DFT results

a (110)-oriented cubic Mn1 Zn1 surface (No. 221) (d<sub>slab</sub> = 10.4 Å) was studied in DFT (PBEsol), where its average nearest-neighbor distance ⟨d<sub>NN</sub>⟩ equals 2.541 angstrom, its separation of the film's two opposite outermost atomic planes equals 8.554 angstrom and its min. internuclear distance equals 2.531 angstrom.